Simulation summary

Q: What does PBEsol + Boltzmann transport with a constant mean free path give for Bi<sub>5</sub>Cu<sub>4</sub>S<sub>10</sub> (space group C2/m) (r2SCAN-relaxed structure, b < c < a) (remark: not checked against measurements)?
A: The transverse orbital magnetoresistance Δρ/ρ (averaged over three axes, with field times mean free path at 100 T nm) is 4.1 %, the transverse orbital magnetoresistance Δρ/ρ (averaged over three axes, with field times mean free path at 1000 T nm) is 94 %, the longitudinal orbital magnetoresistance Δρ/ρ (averaged over three axes, with field times mean free path at 100 T nm) is 2.4 % and the longitudinal orbital magnetoresistance Δρ/ρ (averaged over three axes, with field times mean free path at 1000 T nm) is 36 %.